Computed values

| formula | theory | remark | ΔH‡ (298 K), one step [kJ/mol] | ΔS^‡ for one step at 298 K, 1 bar [J/(mol K)] |
|---|---|---|---|---|
| gas-phase reaction InH2(NHMe) → InH3 + HN=CH2 | PBE0-D3(BJ) | not checked against measurements | 139.2 | -10 |
| gas-phase reaction ZrEt(NMe2)3 → ZrH(NMe2)3 + C2H4 | PBE0-D3(BJ) | not checked against measurements | 136.7 | -16 |